Calculated properties

Crystal; Space group; Case; Theory; Remark; Result
clean In0.5Ga0.5As(110) slab; -; "surface Ga atom (bonded to 3 As, and to O of the adsorbate; 0.5 Å below the adsorbate-free surface's top heavy atom) beside intact adsorbed hexafluoroacetylacetone (enol), coverage 0.69 per nm²"; r²SCAN ΔSCF on r²SCAN+rVV10 geometries; "its lab check passed, but had no case like this; the alloy is an ordered stand-in; its calibration, in a metal, may not carry over"; core-level Ga 2p3/2 binding energy (from the vacuum level of the adsorbate-free surface, calibrated to one measured line) 1121.58 eV
H3PO4-mediated Si–O bond scission in the SiO2 model cluster Si(OSiH3)F2-OSiH3 in water; -; 4 further explicit waters, etchant at 1 mol/L, associative path; ωB97M-V/SMD//B3LYP-D4; this method missed its lab check; "electronic energy of the reactant complex relative to the separated reactants -38.0 kJ/mol; electronic energy of the first transition state relative to the separated reactants (Si-O forms) -26.6 kJ/mol; electronic energy of the first intermediate relative to the separated reactants (adduct) -47.5 kJ/mol; electronic energy of the second transition state relative to the separated reactants (H transfer) -21.3 kJ/mol; electronic energy of the second intermediate relative to the separated reactants (adduct) -24.9 kJ/mol; electronic energy of the third transition state relative to the separated reactants (Si-O breaks) -13.4 kJ/mol"
aqueous [Cu(C2H3O3)(H2O)]; -; "distorted T-shaped, singlet, ligand bound by 1 alcohol OH and 1 carboxyl O, protonated at coordinated alcohol O; ligand, in any protonation state: glycolate"; B3LYP-D4/C-PCM with no outer waters; -; highest harmonic wavenumber 3806 cm-1
gas-phase reaction WOCl2I2 + HI → WOClI3 + HCl; -; -; ωB97X-D3(BJ); -; "W-Cl distance (reacting bond in the first reactant) 2.28 Å; W-Cl Mayer bond order (reacting bond in the first reactant) 1.10; Hirshfeld charge on the W in the first reactant 0.58 e; H-I distance (reacting bond in the second reactant) 1.61 Å; H-I Mayer bond order (reacting bond in the second reactant) 0.99"
non-crystalline In-Zn oxide of metal composition In:Zn = 1:5; -; "O atom (neighbours Zn at 1.93 Å (which has 4 O), Zn at 1.97 Å (4 O), Zn at 2.03 Å (4 O), In at 2.14 Å (5 O); 2.63 Å from the defect) at interstitial H (charge -1; as H on metal; nearest metals In at 1.8 Å, Zn at 1.8 Å, Zn at 2.8 Å, Zn at 2.9 Å and Zn at 3.0 Å)"; HSE06 ΔSCF on r²SCAN geometries; "not checked against measurements; a learned potential made the glass; usually not the lowest form at this charge; without the cell's charged background, about 0.2 eV higher per unit of positive charge"; core-level O 1s binding-energy shift (relative to its element's mean in the defect-free film) -0.24 eV
interstitial oxygen near the 4H-SiC(0001)/Al2O3 interface; -; 0.5 Å into the amorphous Al2O3 from interface 2, the C face, (000-1), of 4H-SiC against Al2O3, bonded to 3 Al at charge 0, bonded to 4 Al at charge -2, Fermi level at the VBM of 4H-SiC, against O2 molecules; HSE06; "one site in one model; includes a wider rearrangement of the stack; the defect moves or rebonds away from this site; not converged with the cell's size; not checked against measurements"; formation energy (charge 0) -2.22 eV
C; Fd-3m; B on C's site next to Sn on C's site, charge +1, C3v symmetry, atom: the defect's B, with 3 C and 1 Sn as neighbours; PBEsol at r²SCAN's lattice; -; single-atom (Einstein) wavenumber (stiffest axis, with all other atoms held) 991 cm-1
non-polar orthorhombic (Pbcn) HfO2 with Ca on 6.25% of the cation sites and Ta on 12.5% of the cation sites; -; stress-free, one quasi-random Hf26Ta4Ca2O64 cell; r²SCAN+rVV10; -; volume per cation site 36.30 Å³
amorphous In-Ga-Zn oxide (In:Ga:Zn = 1:4:1); -; "In atom (bonded to 6 O; 3.97 Å from the defect) at interstitial H (charge -1; as a hydroxyl; nearest metals Ga at 2.4 Å, In at 2.7 Å, Ga at 3.0 Å, Ga at 3.3 Å and Ga at 3.4 Å)"; LAK on r²SCAN geometries; "such values missed their lab check, which had only other elements; a learned potential made the glass; metals trap two of the electrons, and in HSE06 such forms are almost never as stable as charge +1; includes a lasting rearrangement of the glass"; quadrupole coupling C_Q of ¹¹⁵In -145 MHz
amorphous InGaZnO_x (In/Ga/Zn molar ratio 2/1/2); -; "O atom (of a hydroxyl; neighbours Ga at 1.86 Å (which has 4 O), Zn at 2.00 Å (4 O); H at 0.975 Å; 0.97 Å from the defect) at interstitial H (charge +1; as a hydroxyl; nearest metals Ga at 2.4 Å, Zn at 2.4 Å, Ga at 2.9 Å, Zn at 3.0 Å and In at 3.3 Å), 1 eV broadening, energy scale calibrated to ZnO's measured peak"; r²SCAN with a full core hole; "not checked against measurements; a learned potential made the glass"; "peak cross-section of the O K-edge absorption (1st of 3 peaks) 1.80 Mb; peak cross-section of the O K-edge absorption (2nd of 3 peaks) 0.58 Mb; peak cross-section of the O K-edge absorption (3rd of 3 peaks) 0.49 Mb"
the reaction SiH4* → SiH3* + H* on Ru(0001) precovered with 6.9 Cl per nm²; -; 1.02 nm² cell; r²SCAN+rVV10//rev-vdW-DF2; "the same calculation in rev-vdW-DF2 missed its lab check on clean surfaces' barriers; any barrier to entering the layer is left out"; energy of the transition state relative to the gas-phase reactant -1.17 eV
clean RuAl(110) slab; -; Co atom (bonded to 5 C, and to 2 Al and 2 Ru of the surface) of intact adsorbed CoCp2, coverage 1.00 per nm²; r²SCAN ΔSCF on r²SCAN+rVV10 geometries; "not checked against measurements; partly dissociated, with a bond stretched by over 18%; may be in another magnetic state; at best metastable, as a reacted form is lower; less sure for a transition metal in a compound"; "core-level Co 2p3/2 binding-energy shift (relative to Co bonded to 7 C in gaseous CoCp(CO)2, after adding the adsorbate-free surface's work function) -3.84 eV; initial-state part of the Co 2p3/2 shift (relative to Co bonded to 7 C in gaseous CoCp(CO)2, after adding the adsorbate-free surface's work function) -0.49 eV; final-state (screening) part of the Co 2p3/2 shift (relative to Co bonded to 7 C in gaseous CoCp(CO)2, after adding the adsorbate-free surface's work function) -3.35 eV"
EtSH adsorbed on bare amorphous HfO2; -; coverage 0.84 per nm², reacted: split into C2H5S (on Hf) and H (on O), 1 S-H bond opened; ωB97M-V//r²SCAN+rVV10; "not checked against measurements; one small patch, and a learned potential made the glass; other products may be lower"; reactive adsorption energy from the gas (negative if exothermic) -2.18 eV
F on N's site with added H near the interface of Al2O3 on GaN(0001); -; 0.4 Å into the GaN from interface 1, the Ga face, (0001), of GaN against Al2O3; r2SCAN; "one site in one model; a metastable level in HSE06; includes a wider rearrangement of the stack; the same calculation in HSE06 missed its lab check"; transition level above valence band of GaN (0/-1) 1.99 eV
Ruddlesden-Popper Sr5Ti4O13 with 1 La for Sr and 1 Sc for Ti in 2 formula units; -; lowest arrangement found, stress-free, space group P1, the ideal Ruddlesden-Popper cell's axes a ≤ b, single domain at 0 K and fixed strain; PBEsol; "the same calculation in r2SCAN+rVV10 missed its lab check; functionals disagree over twofold along one direction; the cell is polar, so this may be a frozen ferroelectric's response"; "mean static permittivity 104; static permittivity along a 150; static permittivity along b 123; static permittivity along c 38.3"
amorphous InGaZnO_x (In/Ga/Zn molar ratio 5/1/3); -; O atom (bonded to 2 Ga and 2 Zn at 1.88 to 2.04 Å), defect-free, quenched sample 6; r²SCAN with semicore states; "such values missed their lab check; a learned potential made the glass"; quadrupole coupling C_Q of ¹⁷O 1.68 MHz
AlN; -; H in an interstitial position neighboring Y at the Al position, charge 0, spin 1/2, about Cs symmetry, nucleus: N with 4 Al at 1.89 to 1.93 Å and 1 H at 2.04 Å, 2.04 Å from the atom with the most spin, mean of 2 alike; HSE06; this charge is never the stable one; "principal ¹⁴N hyperfine value (smallest in size) 11.4 MHz; principal ¹⁴N hyperfine value (middle in size) 11.5 MHz; principal ¹⁴N hyperfine value (largest in size) 25.6 MHz; core-polarization part of the isotropic ¹⁴N hyperfine coupling -4.33 MHz"
near-interface Si dangling bond (back bonds to two Si, one O) with H added, Hf0.5Zr0.5O2/SiO2 on Si(001); -; 0.6 Å into the Si from interface 1, the upper (001) face of Si against SiO2; HSE06; "one site in one model; a lower structure may be missing; this method missed its lab check"; "binding energy (positive if bound) relative to a free H atom (charge 0 before and after) 3.52 eV; binding energy (positive if bound) relative to a free H atom (Fermi level at the VBM of Si) 3.11 eV; binding energy (positive if bound) relative to a free H atom (Fermi level at mid-gap of Si) 3.52 eV; binding energy (positive if bound) relative to a free H atom (Fermi level at the CBM of Si) 3.52 eV"
monoclinic InGaZnO4; P2/m, #10; Zn vacancy neighboring Al at the Zn position, with its cations ordered, net spin 1 μB at charge 0 and 0 μB at charge -1; DD-r²SCAN; "one charge is never the lowest (negative U); the carrier changes its orbital on the way; such barriers missed their lab check, and real ones can be far lower"; "classical capture barrier from the configuration-coordinate curves (electron capture at charge 0) 0.19 eV; Marcus capture barrier (electron capture at charge 0) 0.30 eV; Marcus capture barrier (hole capture at charge -1) 0.01 eV"
non-crystalline In-Zn oxide of metal composition In:Zn = 1:2; -; "Zn atom (bonded to 4 O; 3.17 Å from the defect) at interstitial H (charge -1; as H on metal; nearest metals Zn at 1.9 Å, In at 1.9 Å, Zn at 1.9 Å, Zn at 3.2 Å and Zn at 3.2 Å)"; LAK on r²SCAN geometries; "such values missed their lab check; a learned potential made the glass; usually not the lowest form at this charge; includes a lasting rearrangement of the glass"; quadrupole coupling C_Q of ⁶⁷Zn 19.5 MHz
C2H5-covered Al-terminated Ni2Al3(10-11); -; 1.21 nm² cell; RPBE//rev-vdW-DF2; "not checked against measurements; a forced packing, past saturation"; "mean formation energy per adsorbate (9.1 per nm², against CH4(g) and H2(g)) 2.39 eV; mean formation energy per adsorbate (9.9 per nm², against CH4(g) and H2(g)) 2.69 eV"
amorphous Si2N2O surface with 1.7 NH2/nm², 3.4 OH/nm² and 3.4 NH/nm²; -; "etch step (*O)SiF3 + H2O(g) → *OH + SiF3(OH)(g) (H2O breaking the last Si-O back bond; once the site has reacted with 2 HF; the site also has a dative bond to *NH2), at the Si that starts bonded to F at 1.64, F at 1.64, F at 1.67, N at 1.74 and O at 1.77 Å, whose 1.77 Å bond breaks, 1.18 nm² cell"; rev-vdW-DF2//r²SCAN+rVV10; "not checked against measurements; one patch of a glass that a learned potential made; one site of one small amorphous model; the reference surface relaxed to a lower form; the surface is metastable, as it has a lower form"; "adsorption energy before reaction (negative if bound) -0.52 eV; reaction energy (from the separated reactants to the separated products, at the best site found) -0.06 eV"
c-BN; -; vanadium at the B position, charge -1, spin 3/2, about C3v symmetry, nucleus: B with 4 N at 1.51 to 1.59 Å, 2.6 Å from the atom with the most spin, mean of 6 alike; PBEsol on HSE06 geometries; -; "isotropic ¹¹B hyperfine coupling a 5.09 MHz; axial ¹¹B hyperfine coupling b (A∥ = a + 2b) 0.93 MHz; quadrupole coupling eQVzz/h of ¹¹B -0.40 MHz; net spin on the atom (in its Voronoi cell) 0.020 electrons"
surface reaction SiH3Cl* → SiH2Cl* + H* on silicon-terminated NiSi2(111) precovered with 7.8 CO/nm²; -; 1.15 nm² cell; r²SCAN+rVV10//rev-vdW-DF2; "the same calculation in rev-vdW-DF2 missed its lab check on clean surfaces' barriers; the surface itself rearranges; the layer rearranges into a lower form than its reference; an adsorbed state may be short-lived; the layer has a lower arrangement that the search missed; counts from the reactant's rearranged layer; the layer is metastable"; activation barrier from the adsorbed reactant 1.00 eV
non-crystalline In-Zn oxide of metal composition In:Zn = 2:1; -; "O atom (bonded to 4 In; 3.41 Å from the defect) at an O vacancy holding two H (charge 0; as two H on metals; the missing O was bonded to 4 In; nearest metals In at 1.9 Å, In at 2.1 Å, In at 2.4 Å, In at 2.6 Å and In at 3.4 Å)"; LAK on r²SCAN geometries; "such values missed their lab check; a learned potential made the glass"; quadrupole coupling C_Q of ¹⁷O -1.93 MHz
single-layer CuSbP2S6 with the CuInP2S6 structure; -; in a form with no polar shift, on the polar form's lattice; r²SCAN+rVV10; not checked against measurements; energy relative to the polar form 248.19 meV per 10-atom cell
rhombohedral BaTiO3; -; Ca at the Ti position, with the pure elements as reservoirs; HSE06; "a hybrid suits this metal reservoir poorly; not checked against measurements"; "formation energy with Fermi level in mid gap 3.38 eV; most stable charge with Fermi level in mid gap -2 e; formation energy with Fermi level at valence band top (charge 0) 5.66 eV; formation energy with Fermi level at valence band top (charge -2) 7.54 eV"
amorphous SiO2 with 4.1 OH groups/nm²; -; "O atom (in C8H20HfO4; bonded to C and Hf; one of 3 alike) of reacted Hf(OEt)4 (split into C6H15HfO3 (on O) and C2H5O (on Si)), coverage 0.34 per nm²"; PBEsol ΔSCF on r²SCAN+rVV10 geometries; "not checked against measurements; one small patch, and a learned potential made the glass; the surface is metastable, as it has a lower form; other products may be lower"; core-level O 1s binding-energy shift (relative to O bonded to C and Hf in gaseous Hf(OEt)4, a mean over 4 such atoms) -0.33 eV
β-Ga2O3; C2/m; Tc on Ga's site, charge +2, spin 1, on the Ga site with 6 O at a mean 2.00 Å, about C1 symmetry, nucleus: O with 2 Ga at 1.87 to 2.02 Å and 1 Tc at 1.95 Å, 1.95 Å from the atom with the most spin; PBEsol on HSE06 geometries; -; "isotropic ¹⁷O hyperfine coupling a -3.41 MHz; axial ¹⁷O hyperfine coupling b (A∥ = a + 2b) -7.24 MHz; quadrupole coupling eQVzz/h of ¹⁷O 4.30 MHz; net spin on the atom (in its Voronoi cell) 0.155 electrons"
clean Si(001)-2×1; -; band of the symmetric Si-Cl stretch of Cl bonded to Si (one mode per cell) at the reacting site after the step SiCl2(g) → SiCl2* (at neighbouring atoms of two dimers in one row (bare Ge and bare Ge)), 2.4 nm² cell; PBEsol; the product may have lower forms; mean length of the stretching bonds 2.074 Å
orthorhombic (Pca2_1) HfO2(001) ferroelectric capacitor with W(110) electrodes at zero bias; -; 8 cation planes thick, bcc W strained to fit the film, abrupt single-domain model, polarization counted from cubic fluorite, with 1/2 H added for each outermost cation at its top interface, polarized toward the top interface; HSE06 band edges on the r²SCAN+rVV10 line-up; this method missed its lab check; "electron barrier (interface that the polarization points away from) 2.29 eV; electron barrier (interface that the polarization points toward) 2.62 eV; hole barrier (interface that the polarization points away from) 3.86 eV; hole barrier (interface that the polarization points toward) 3.53 eV"
β-Si3N4; P63/m; Ge on Si's site next to a vacancy of N, in its lowest form at each charge; r2SCAN; not checked against measurements; "relaxation volume (charge +1, Fermi level at the valence band top) 2.0 Å³; relaxation volume (charge +1, Fermi level at the conduction band bottom) 4.3 Å³; slope of the formation energy with tensile biaxial strain in the (001) plane (charge +1, Fermi level at the valence band top) -191 meV/%; slope of the formation energy with tensile strain under uniaxial stress along [100] (charge +1, Fermi level at the valence band top, minimum over orientations) -123 meV/%; slope of the formation energy with tensile strain under uniaxial stress along [100] (charge +1, Fermi level at the valence band top, maximum over orientations) 42 meV/%"